Calculations on NbNiGa [P6₃/mmc] with r²SCAN yield a Ni–Ga nearest-neighbor distance of 2.43 Å and a shortest Nb–Nb distance of 2.78 Å. Calculations on Ba3GaSb3 [Pnma] with r2SCAN+rVV10 yield a Ga–Sb nearest-neighbor distance of 2.72 Å, a Ba–Ga nearest-neighbor distance of 3.35 Å and a Ba–Sb nearest-neighbor distance of 3.48 Å. Calculations on CaHfTaIr2 [I-4m2] with r²SCAN yield a shortest Ir–Ir distance of 2.58 Å, a Hf–Ir nearest-neighbor distance of 2.62 Å, a Ta–Ir nearest-neighbor distance of 2.62 Å and a Ca–Ir nearest-neighbor distance of 3.40 Å. Calculations on Na₃CuSb₃ [C2/m] with r2SCAN+rVV10 yield a Cu–Sb nearest-neighbor distance of 2.60 Å, a shortest Sb–Sb distance of 2.84 Å and a Na–Sb nearest-neighbor distance of 3.11 Å. Calculations on Pt2SnSb [P-6m2] with r²SCAN yield a shortest Pt–Pt distance of 2.74 Å, a Pt–Sb nearest-neighbor distance of 2.77 Å and a Pt–Sn nearest-neighbor distance of 2.77 Å. With r2SCAN+rVV10, we obtain for C₁₃H₈N₃O₇Re [P-1] a N–H nearest-neighbor distance of 1.02 Å, an O–H nearest-neighbor distance of 1.03 Å, a C–H nearest-neighbor distance of 1.08 Å, a C–O nearest-neighbor distance of 1.15 Å, a C–N nearest-neighbor distance of 1.33 Å and a shortest C–C distance of 1.37 Å. Calculations on K₄Na₂BiP [P-6m2] with r2SCAN+rVV10 yield a Na–Bi nearest-neighbor distance of 3.15 Å, a Na–P nearest-neighbor distance of 3.15 Å, a shortest K–K distance of 3.29 Å and a K–P nearest-neighbor distance of 3.43 Å. Calculations on BaYInBr6 [P-31c] with r2SCAN+rVV10 yield an Y–Br nearest-neighbor distance of 2.80 Å, a Ba–Br nearest-neighbor distance of 3.21 Å and an In–Br nearest-neighbor distance of 3.26 Å. With r²SCAN, we obtain for Bi₂CdHfO₆ [R3] a Hf–O nearest-neighbor distance of 2.03 Å, a Cd–O nearest-neighbor distance of 2.22 Å and a Bi–O nearest-neighbor distance of 2.23 Å. Calculations on Am₄O₄S₃ [Amm2] with r²SCAN yield a shortest S–S distance of 2.15 Å, an Am–O nearest-neighbor distance of 2.28 Å and an Am–S nearest-neighbor distance of 2.93 Å. With r²SCAN, we obtain for Nb2VRu [P4/mmm] a Nb–V nearest-neighbor distance of 2.72 Å and a Nb–Ru nearest-neighbor distance of 2.74 Å. Calculations on Cr₃PdN [P-4m2] with r²SCAN yield a Cr–N nearest-neighbor distance of 1.97 Å and a Cr–Pd nearest-neighbor distance of 2.75 Å. Calculations on Mg6In5Ga [Cmmm] with r²SCAN yield a Mg–In nearest-neighbor distance of 3.05 Å and a Mg–Ga nearest-neighbor distance of 3.06 Å. With r2SCAN+rVV10, we obtain for Cs₆PbS₄ [P6₃mc] a Pb–S nearest-neighbor distance of 2.74 Å and a Cs–S nearest-neighbor distance of 3.41 Å. Calculations on MgMoO₄ (magnesium molybdate) [I4₁/amd] with r²SCAN yield a Mo–O nearest-neighbor distance of 1.77 Å and a Mg–O nearest-neighbor distance of 2.04 Å. Calculations on Sc₂Hf₆Zr [C2/m] with r²SCAN yield a shortest Hf–Hf distance of 3.11 Å, a Sc–Hf nearest-neighbor distance of 3.14 Å and a Hf–Zr nearest-neighbor distance of 3.16 Å.